{"formula": "Ag3 O12 V4", "sg": "C2/m", "xc": "DFT-r2SCAN", "E_f [eV/atom]": -1.9}
{"formula": "VO2F·H2O", "sg": "Pc", "xc": "r2SCAN+rVV10", "E_f [eV/atom]": -2.0}
{"formula": "C1 Y2", "sg": "R-3m", "xc": "DFT (LDA)", "E_f [eV/atom]": -0.3}
{"formula": "LaWSbO6", "sg": "Pca21", "xc": "DFT-r2SCAN", "E_f [eV/atom]": -2.5}
{"formula": "Be3 Cd1 Hg2 Te6", "sg": "Fdd2", "xc": "r2SCAN+rVV10", "E_f [eV/atom]": -0.4}
{"formula": "Ga3 In1 O20 Zn14", "sg": "Cmc2_1", "xc": "DFT-r2SCAN", "E_f [eV/atom]": -1.7}
{"formula": "Sc2Ru3RhAl4", "sg": "Amm2", "xc": "DFT-r2SCAN", "E_f [eV/atom]": -0.8}
{"formula": "H2 O2 Zn2", "sg": "Pmn2_1", "xc": "r2SCANh", "E_f [eV/atom]": -1.1}